CH3OH(ads) → CH3O(ads) + H(ads) on the Ir(100) surface by r2SCAN+rVV10//rev-vdW-DF2 (remark: the same calculation in rev-vdW-DF2 missed its lab check) -> reaction barrier measured from the adsorbed reactant 0.49 eV, Ea,app (from the gas-phase reactant) -0.44 eV
decomposition CH3OH* → CH3* + OH* on Si/Ti-terminated C54-structured TiSi2(131) (axes a < b < c) by rev-vdW-DF2 (remark: this method missed its lab check) -> reaction barrier measured from the adsorbed reactant 1.28 eV, Ea,app (from the gas-phase reactant) -0.05 eV
*CHCHNCH → *CHCHN + *CH on the Al-terminated (100) facet of NiAl by optB88-vdW//rev-vdW-DF2 (remark: the same calculation in rev-vdW-DF2 missed its lab check) -> reaction barrier measured from the adsorbed reactant 0.60 eV
CH3OH* dissociation to CH2OH* + H* on N(CH3)2/Mo(321) with 3.6 N(CH3)2 species/nm², in-plane cell area 1.11 nm² by RPBE//rev-vdW-DF2 (remark: the reactant is unbound in this method, so this means little) -> reaction barrier measured from the adsorbed reactant 0.96 eV
Si2Cl6* scission to SiCl2SiCl3* + Cl* over Ni-terminated δ-phase Ni2Si (100) (lattice axes b < a < c) carrying 1.9 preadsorbed CH2CHCH2 per nm², in-plane cell area 1.05 nm² by optB88-vdW//rev-vdW-DF2 (remark: the same calculation in rev-vdW-DF2 missed its lab check on clean surfaces' barriers; the saddle is mainly another motion than the bond's breaking) -> reaction barrier measured from the adsorbed reactant 0.29 eV
reaction Rh(C2H4)2(Cp)* → Rh(C2H4)(Cp)* + C2H4* on Rh(100) by rev-vdW-DF2 (remark: this method missed its lab check; an adsorbate's ring lies on the surface, and has nearly left its metal; an earlier saddle may be higher) -> reaction barrier measured from the adsorbed reactant 0.03 eV
the reaction Pt(CH2)(CH3)(CO)2* → Pt(CH3)(CO)2* + CH2* on Pt(111) by r2SCAN+rVV10//rev-vdW-DF2 (remark: the same calculation in rev-vdW-DF2 missed its lab check; a bond is so stretched that an adsorbate may be little more than its pieces; a ligand is bound by another atom than usual; the barrier may be far too high, as the path may not begin at the reactant's lowest pose) -> reaction barrier measured from the adsorbed reactant 0.80 eV
the reaction H2* → 2 H* on Ru/Si-terminated CsCl-type RuSi(110) precovered with 8.2 Cl per nm², 0.97 nm² cell by r2SCAN+rVV10//rev-vdW-DF2 (remark: the same calculation in rev-vdW-DF2 missed its lab check on clean surfaces' barriers; the layer rearranges into a higher form than its reference, and a lower one may exist; the layer has a lower arrangement that the search missed; the surface itself rearranges; the search may have missed a lower arrangement of the layer) -> reaction barrier measured from the adsorbed reactant 0.68 eV
the reaction SiCl4* → SiCl3* + Cl* on Si-terminated Mo3Si(110) precovered with 7.4 Cl per nm², 1.35 nm² cell by RPBE//rev-vdW-DF2 (remark: the layer rearranges into a higher form than its reference, and a lower one may exist; the reactant is unbound in this method, so this means little) -> reaction barrier measured from the adsorbed reactant 2.87 eV
reaction Ru(dmbd)(CO)3* → Ru(dmbd)(CO)2* + CO* on Ru(10-15) precovered with 11.8 H per nm², 1.69 nm² cell, dmbd: 2,3-dimethylbutadiene by r2SCAN+rVV10//rev-vdW-DF2 (remark: the same calculation in rev-vdW-DF2 missed its lab check on clean surfaces' barriers; an adsorbed state may be short-lived; it may split as it lands) -> reaction barrier measured from the adsorbed reactant 0.22 eV
the reaction cyclo[CCHCHCHCHCH]* → CHCHCHCHCHC* on Al/Ru-terminated RuAl(110) by optB88-vdW//rev-vdW-DF2 (remark: the same calculation in rev-vdW-DF2 missed its lab check) -> reaction barrier measured from the adsorbed reactant 0.60 eV
reaction Si2Cl6* → SiCl2SiCl3* + Cl* on Si-terminated PtSi(011) (axes b < a < c) precovered with 3.8 CH3 per nm², in-plane cell area 1.58 nm² by RPBE//rev-vdW-DF2 (remark: DFT didn't follow the whole path; the reactant is unbound in this method, so this means little) -> reaction barrier measured from the adsorbed reactant 0.98 eV